First-principles data

* Mg-Bi compound Mg5Bi in R32, (10-10) surface plane, 6.4 Å film: r2SCAN+D3(BJ)-ATM (remark: doubtful: it includes the strain energy of another functional's geometry) surface energy 0.7 J m⁻²
* calcium yttrium oxide (CaY2O2) in I4/mmm, (100) surface plane, 3.9 Å film: r2SCAN meta-GGA surface energy 0.8 J m⁻²
* titanium manganese rhodium germanide (TiMnRhGe) in F-43m, (110) surface plane, 6.3 Å film: PET-OMat-S (machine-learned potential) surface energy 1.8 J m⁻²
* Ru-Rh-Ni compound RuRhNi2 in I-4m2, (100) surface plane, 3.6 Å film: HSE12s (remark: doubtful: it includes the strain energy of another functional's geometry) surface energy 2.6 J m⁻²
* Co-Ga compound CoGa3 in P42/mnm, (100) surface plane, 12.4 Å film: DFT (PBEsol) surface energy 1.8 J m⁻²
* tantalum tungsten molybdenum carbide (TaWMo2C4) in P3m1, (11-20) surface plane, 7.3 Å film: PET-OMat-S (machine-learned potential) surface energy 3.3 J m⁻²
* lead cadmium tin telluride (Pb3CdSnTe5) in Cm, (010) surface plane, 6.7 Å film: DFT (PBEsol) surface energy 0.4 J m⁻²
* Zr2PdAl2 in P4/mbm, (100) surface, 9.7 Å film: EAM (force field) surface energy 1.2 J m⁻²